Si2H6 on Ru/Si-terminated CsCl-type RuSi(110) precovered with 7.2 Cl atoms per square nanometre (simulation cell of 0.97 nm² in the surface plane) was studied in rev-vdW-DF2 (remark: the surface itself rearranges; the layer rearranges into a higher form than its reference, and a lower one may exist), where its net Bader charge of the adsorbate equals 0.33 e, its adsorption-induced work function shift Δφ equals -0.40 eV and its ω_max of the adsorbate (harmonic) equals 2162 cm^-1.

COOH adsorbed on the MeCp-precovered Ir(211) surface (1.6 MeCp/nm²) (simulation cell of 1.82 nm² in the surface plane) was studied in rev-vdW-DF2, where its net Bader charge of the adsorbate equals -0.42 e, its adsorption-induced work function shift Δφ equals -0.12 eV and its ω_max of the adsorbate (harmonic) equals 3504 cm^-1.

Zr(CH3CH(CH2)CH3)Cp2Cl adsorbed on Al-terminated D023-ZrAl3(110) was studied in rev-vdW-DF2, where its net Bader charge of the adsorbate equals -0.17 e, its adsorption-induced work function change at a coverage of one adsorbate per 2.45 nm² equals -0.79 eV and its ω_max of the adsorbate (harmonic) equals 3161 cm^-1.

Within rev-vdW-DF2, N(CH3)2 adsorbed on Si-terminated NbSi2(10-12) precovered with 5.9 N per nm² (1.53 nm² cell) (remark: the surface itself rearranges; the layer has a lower arrangement that the search missed) is found to have a net Bader charge of the adsorbate of -0.69 e, an adsorption-induced work function shift Δφ of -0.40 eV and an ω_max of the adsorbate (harmonic) of 3063 cm^-1.

Within r2SCAN+rVV10, pyridine adsorbed on a free monolayer of MoSe2 (coverage 0.66 per nm², intact) is found to have a net Bader charge of the adsorbate of 0.01 e and a ΔE_vac on adsorption of -0.13 eV.

AlH3(N(CH3)3) adsorbate on Rh(111) predosed with 9.9 F per square nanometre (simulation cell of 1.01 nm² in the surface plane) was studied in rev-vdW-DF2 (remark: an adsorbed state may be short-lived; it may split as it lands), where its net Bader charge of the adsorbate equals 1.40 e, its adsorption-induced work function shift Δφ equals -3.07 eV and its ω_max of the adsorbate (harmonic) equals 3039 cm^-1.

CoCp(CO)2 adsorbed on Co/Si-terminated CoSi(100) precovered with 5.1 CH3 per nm² (simulation cell of 1.56 nm² in the surface plane) was studied in rev-vdW-DF2, where its net Bader charge of the adsorbate equals -0.28 e, its adsorption-induced work function shift Δφ equals 0.03 eV and its ω_max of the adsorbate (harmonic) equals 3158 cm^-1.

C2H5* on PhEt-covered Mo(110) (1.7 PhEt nm⁻²) (1.75 nm² cell, PhEt: ethylbenzene) was studied in rev-vdW-DF2 (remark: the search may have missed a lower arrangement of the layer), where its net Bader charge of the adsorbate equals -0.54 e, its adsorption-induced work function shift Δφ equals -0.11 eV and its ω_max of the adsorbate (harmonic) equals 3006 cm^-1.